First-principles data

| Formula | Space group | Theory | B_0 [GPa] |
|---|---|---|---|
| orthorhombic PtAu4Cu3 | No. 47 | r2SCAN | 167 |